First-principles data

At the SevenNet-l3i5+D3(BJ) (machine-learned potential) level, HfAl6SrO12 [C2] ((001) plane strained biaxially by +0.75%) shows a strain-induced change in total energy of 0.504 meV per atom and a mean in-plane stress (negative in compression) of 0.863 GPa.
At the PET-MAD-S 1.6 (machine-learned potential) level, Cd5ZnTe6 [P31m] ((0001) plane strained biaxially by +2%) shows a strain-induced change in total energy of 5.556 meV per atom and a mean in-plane stress (negative in compression) of 1.310 GPa.